With DFT-r2SCAN, we obtain for neutral V$_\text{Zr}$ in a sheet of ZrF$_{4}$ (supercell of 40 atoms) an EA of 9.7 eV.
Calculations on the (010) face of TlAuI$_{6}$ (C2/m, no. 12) (film thickness 11.2 Å) with DFT-r2SCAN yield an EA of 4.9 eV.
With DFT (LDA), we obtain for the (11-20) facet of KLi2AsBr6 (R-3) (13.4 Å thick film) an EA of 4.3 eV.
Calculations on the (100) face of SrAu$_{2}$SiSe$_{4}$ (I222, no. 23) (film thickness 16.4 Å) with WC yield an EA of 3.9 eV.
With r²SCAN+D3(BJ)-ATM, we obtain for the (010) surface of In2GaP2As (Cm) (4.1 Å film) an EA of 3.5 eV.
With r²SCAN+rVV10, we obtain for the (10-10) surface of RbNiBr3 (P63/mmc) (18.8 Å film) (remark: not the ground state) an EA of 3.7 eV.
Calculations on the (11-20) face of Al$_{4}$NP$_{3}$ (R3m, no. 160) (film thickness 9.2 Å) with optB88-vdW yield an EA of 4.4 eV.
Calculations on the (11-20) face of CsCaSbCl$_{6}$ (P312, no. 149) (film thickness 14.0 Å) with PBEsol+D3(BJ) yield an EA of 3.4 eV.
With DFT-r2SCAN, we obtain for the (110) face of AgBO$_{2}$ (I-42d, no. 122) (film thickness 11.5 Å) an EA of 4.0 eV.
Calculations on the (100) surface of Ba2MgF6 (I4/mmm) (4.0 Å film) with DFT-PBEsol yield an EA of 1.5 eV.
Calculations on the (110) face of SnGe$_{2}$Se$_{2}$Te (Cmc2$_{1}$, no. 36) (film thickness 17.1 Å) with DFT (LDA) yield an EA of 3.9 eV.
Calculations on a 2D sheet of SiSe (Cmc2$_{1}$, no. 36) (2 layers thick) with r²SCAN+D4 yield an EA of 4.2 eV.
With DFT-r2SCAN, we obtain for the (110) face of Sc$_{2}$CrF$_{8}$ (C2/m, no. 12) (film thickness 15.3 Å) an EA of 4.4 eV.
Calculations on a 2D sheet of Mo$_{2}$SSe$_{2}$Te (Cm, no. 8) (1 ML) with DFT-PBEsol (remark: doubtful) yield an EA of 4.0 eV.
Calculations on the (010) face of LiC$_{2}$HO$_{2}$ (P-1, no. 2) (film thickness 9.4 Å) with HSE06@PBE yield an EA of 2.8 eV.
Calculations on the (100) face of MgZn$_{4}$Se$_{5}$ (I-4, no. 82) (film thickness 9.0 Å) with BEEF-vdW yield an EA of 4.6 eV.
Calculations on a 2D sheet of Mo$_{2}$SeTe$_{3}$ (P2/m, no. 10) (1 ML) with MS-PBEl (remark: doubtful) yield an EA of 3.6 eV.
With DFT (LDA), we obtain for the (010) face of ScGaN$_{2}$ (C2/m, no. 12) (film thickness 7.7 Å) (remark: doubtful: the cell's symmetry or starting geometry may have kept it from a lower structure) an EA of 4.1 eV.
Calculations on the (110) face of FrRbMnF$_{6}$ (F-43m, no. 216) (film thickness 12.5 Å) with HISS yield an EA of 3.8 eV.
With DFT-HSE06, we obtain for the (001) face of CaCuO$_{2}$ (Cmcm, no. 63) (film thickness 7.7 Å) an EA of 3.6 eV.
With MS0, we obtain for the (100) face of Fr$_{4}$TlBr$_{5}$ (I4, no. 79) (film thickness 11.3 Å) an EA of 1.1 eV.
With rVV10, we obtain for a 2D sheet of SnAu$_{2}$F$_{8}$ (P-1, no. 2) (1 ML) an EA of 7.5 eV.
Calculations on the (001) face of pyrite-type FeTe$_{2}$ (film thickness 15.4 Å) with r²SCAN+rVV10 yield an EA of 4.6 eV.
Calculations on the (10-10) face of K$_{4}$ZnSb$_{2}$ (R-3m, no. 166) (film thickness 8.6 Å) with DFT-HSE06 yield an EA of 1.7 eV.
With HSEsol+SOC, we obtain for the (100) face of perovskite NaOsO$_{3}$ (film thickness 5.4 Å) (remark: doubtful) an EA of 4.9 eV.
Calculations on the (010) face of Mg$_{2}$Cd$_{3}$S$_{5}$ (Imm2, no. 44) (film thickness 10.2 Å) with HISS+SOC yield an EA of 3.5 eV.
With DFT-HSE06, we obtain for the (100) face of AcHO$_{2}$ (P2$_{1}$, no. 4) (film thickness 4.2 Å) an EA of 1.2 eV.
With DFT-r2SCAN, we obtain for the (010) face of K$_{2}$HgTe$_{2}$ (C2/m, no. 12) (film thickness 14.1 Å) an EA of 2.8 eV.
Calculations on the (001) surface of orthorhombic CaZrO3 (Pnma) (11.1 Å film) with DFT-PBEsol yield an EA of 2.0 eV.
With DFT-HSE06, we obtain for the (100) surface of YNbN2 (Pnma) (8.4 Å film) (remark: doubtful: this k-mesh is coarse for a metal) an EA of 3.6 eV.
Calculations on the (101) face of TlAlPo$_{2}$ (I4/mcm, no. 140) (film thickness 5.4 Å) with DFT (LDA) yield an EA of 3.6 eV.
With DFT-HSE06, we obtain for a neutral Pt vacancy in a sheet of MnPt2Se6 (27-atom cell) (remark: doubtful) an EA of 4.9 eV.